Simulation summary

| Crystal | Symmetry | Method | Result | observed |
|---|---|---|---|---|
| NdB6 | Pm-3m | r2SCAN | elastic constant (C11) 485 GPa; elastic constant (C12) 30.1 GPa; elastic constant (C44) 74.3 GPa | C11 469 GPa (single crystal, 200 K, ultrasonic), C12 73 GPa (single crystal, 200 K, ultrasonic), C44 59 GPa (single crystal, 200 K, ultrasonic) |
| Ba2ErCu4O8 | Cmmm | r2SCAN | elastic constant (C11) 293 GPa; elastic constant (C12) 77.7 GPa; elastic constant (C13) 114 GPa; elastic constant (C22) 151 GPa; elastic constant (C23) 55.9 GPa; elastic constant (C33) 202 GPa | - |
| perovskite NaSbO3 | #62 | r2SCAN | elastic constant (C11) 298 GPa; elastic constant (C12) 69.6 GPa; elastic constant (C13) 108 GPa; elastic constant (C22) 329 GPa; elastic constant (C23) 53.1 GPa; elastic constant (C33) 265 GPa | - |
| CuP2 | #14 | r2SCAN | elastic constant (C11) 176 GPa; elastic constant (C12) 66.8 GPa; elastic constant (C13) 74.5 GPa; elastic constant (C22) 165 GPa; elastic constant (C23) 66.0 GPa; elastic constant (C33) 143 GPa | - |